- InGaZnO4 (amorphous, quench rate = 3 K/ps), In atom (neighbours O at 2.02, 2.07, 2.12, 2.22 and 2.25 Å; nearest metal Ga at 3.07 Å; 2.33 Å from the defect) at an O vacancy (charge +2; the missing O was bonded to 3 In and 1 Zn; nearest metals In at 2.2 Å, In at 2.3 Å, In at 2.6 Å, Zn at 2.7 Å and Ga at 3.1 Å): HSE06 on r2SCAN geometries (remark: such values missed their lab check, which had only other elements; a learned potential made the glass) quadrupole coupling constant C_Q of ¹¹⁵In 101 MHz, EFG asymmetry parameter η 0.66